Calculated properties

palladium monosilicide [#62], Si self-interstitial by RPBE + transition-state theory with r²SCAN vibrations (remark: the same calculation in r2SCAN missed its lab check on diffusion in compounds; its lowest form is Si on Pd's site plus Pd interstitial) => log10 of the defect's own diffusion coefficient in cm²/s at 300 °C (along b) -7.9
single Rh adatom on the mixed Rh/Si-terminated B20-RhSi(100) surface, bulk-terminated, minimum-surface-energy termination by RPBE + transition-state theory with r²SCAN vibrations (remark: the same calculation in r2SCAN missed its lab check on pure metals' adatoms; a lower path may exist) => log10 of the defect's own diffusion coefficient in cm²/s at 300 °C (along the slower of two perpendicular surface axes) -14.2, log10 of the surface mass-transport diffusivity δD in cm³/s at 100 °C (along the slower of two perpendicular surface axes, stoichiometric crystal) -42.9, log10 of the surface mass-transport diffusivity δD in cm³/s at 300 °C (along the slower of two perpendicular surface axes, stoichiometric crystal) -31.5, log10 of the surface mass-transport diffusivity δD in cm³/s at 400 °C (along the slower of two perpendicular surface axes, stoichiometric crystal) -28.3